DFT results

We ran HSE06 on trigonal BaCa2P2 (space group P-3m1, #164) and found that its computed bandgap is 2.17 eV. When the (100) surface of Mg4ZnIn5 (space group P-1) (10.1 Å film) is calculated with HSE06, the computed bandgap is 0.00 eV. When tetragonal ordered Mg0.25Hg0.75S (space group P-4m2, #115) is calculated with rev-vdW-DF2, the computed bandgap is 0.15 eV. We ran HSE06 on a (100)-oriented slab of K2PdS2 (about 9 Å thick, with Rb for the outermost K) and found that its computed bandgap is 0.00 eV.